{"formula": "SnCsS3", "sg": "P-1, triclinic", "xc": "r2SCAN+rVV10", "elastic constant (C11) [GPa]": 77.9, "elastic constant (C12) [GPa]": 10.4, "elastic constant (C13) [GPa]": 30.8, "elastic constant (C22) [GPa]": 15.7, "elastic constant (C23) [GPa]": 14.1, "elastic constant (C33) [GPa]": 47.8}
{"formula": "BiY3Na4Te8", "sg": "R-3m, rhombohedral", "xc": "r2SCAN+rVV10", "nearest neighbours (Y–Te) [Å]": 3.09, "nearest neighbours (Bi–Te) [Å]": 3.12, "nearest neighbours (Na–Te) [Å]": 3.19}
{"formula": "PdIr3Ca2As4", "sg": "P-4m2, tetragonal", "xc": "r2SCAN", "interband ε2 (3 eV)": 8.1, "interband ε2 (5 eV)": 6.8}
{"formula": "Ga2Co3CrV2", "sg": "Pn-3m, cubic", "xc": "r2SCAN", "electrons per atom (filled shells, Ga 4s)": 1.2, "band centre from the Fermi level (filled shells, Ga 4s) [eV]": -7.77, "electrons per atom (filled shells, Ga 4p)": 2.7, "band centre from the Fermi level (filled shells, Ga 4p) [eV]": -3.64}
{"formula": "NaNpGeO5", "sg": "C2/c", "xc": "r2SCAN+U", "volume [Å³ per atom]": 14.6}
{"formula": "Zn4Th", "sg": "I4/mmm, tetragonal", "xc": "r2SCAN", "bulk modulus [GPa]": 98}
{"formula": "Ni6Cu2Al", "sg": "P42/mnm", "xc": "r2SCAN", "energy of formation [eV per atom]": -0.13}
{"formula": "FeLa2N3", "sg": "C2/c, monoclinic", "xc": "r2SCAN", "bulk over shear modulus": 1.89, "longitudinal sound speed [km/s]": 5.60, "transverse sound speed [km/s]": 3.12, "mean sound speed [km/s]": 3.47, "Debye temperature [K]": 418, "minimum lattice thermal conductivity [W/(m K)]": 1.1}